When Mg2Rh3Si in Cmmm is calculated with r2SCAN, the ΔE for loss of Mg(s) is 1.14 eV per Mg atom and the mass fraction released as Mg in the first step is 8.6 %. When Mg3Rh4Pb in R-3m is calculated with r2SCAN, the ΔE for loss of Mg(s) is 0.88 eV per Mg atom and the mass fraction released as Mg in the first step is 2.3 %. When Mg7Pt2Au2 in Imm2 is calculated with r2SCAN (remark: the crystal is unstable), the ΔE for loss of Mg(s) is 0.26 eV per Mg atom. When Mg4Rh7As6 in Im-3m is calculated with r2SCAN, the ΔE for loss of Mg(s) is 1.21 eV per Mg atom and the mass fraction released as Mg in the first step is 7.7 %.